| formula | symmetry | functional | formation energy [eV per atom] |
|---|---|---|---|
| Y3CuAl3Si2 | P-62m | r2SCAN | -0.70 |
| TiCrP | P-62m | optB88-vdW | -0.93 |
| LiNbO2 (lithium niobite) | R3m | HSE06 | -2.47 |
| Mg7CdSi4 | P-43m | MS-PBEl | -0.10 |